DFT results

Hf2Ta2C3 [P-1] by r²SCAN => density of electronic states g(E) within roughly 0.4 eV on either side of the Fermi level 0.265 states/eV per atom
Mo5Hf5Ge6 [P321], Bi_Ge (next to 2 Ge, 5 Hf and 4 Mo), 1 in 12 by HSE06 (remark: doubtful: the average over energy may be far from the value at the Fermi level itself, and can even change the other way) => density of electronic states g(E) within roughly 0.4 eV on either side of the Fermi level 0.487 states/eV per atom